[r²SCAN] chromium at the Σ3 (111)[1-10] symmetric tilt grain boundary in fcc copper, 0.66 nm² per solute atom (remark: not checked against measurements): free-surface segregation energy from a substitutional site in bulk Cu (negative if bound) (solute at its most stable site on either fracture surface) = -0.11 eV
[r²SCAN] Ni solute atom at a CSL interface of Cu(111) and Ti(0001), solute coverage 1 atom per 0.66 nm², 4:3 coincidence cell, 30° rotation, Ti strained -0.6% and -0.6% (remark: not checked against measurements; an idealized interface, with no sites tried inside the Ti; the conductor would break within itself first): free-surface segregation energy from a substitutional site in bulk Cu (negative if bound) (solute on the Ti fracture surface) = 0.17 eV
[r²SCAN] Mo at the Cu(111)‖3C-SiC(111) coincidence interface, SiC being Si-terminated, 1 solute per 0.72 nm², 13:9 surface unit cell match, twist angle 13.9°, SiC strain -1.4% and -1.4% (remark: not checked against measurements; an idealized interface, with no sites tried inside the SiC; the conductor would break within itself first; includes a transfer of charge that parted faces wouldn't have): free-surface segregation energy from a substitutional site in bulk Cu (negative if bound) (solute on the SiC fracture surface) = -0.59 eV
[r²SCAN] Ag solute atom at a CSL interface of Cu(111) and Mo(110), solute coverage 1 atom per 1.11 nm², 10:8 coincidence cell, 5.3° rotation, Mo strained 0.3% and -1.7% (remark: not checked against measurements; an idealized interface, with no sites tried inside the Mo; the conductor would break within itself first): free-surface segregation energy from a substitutional site in bulk Cu (negative if bound) (solute on the Mo fracture surface) = -0.51 eV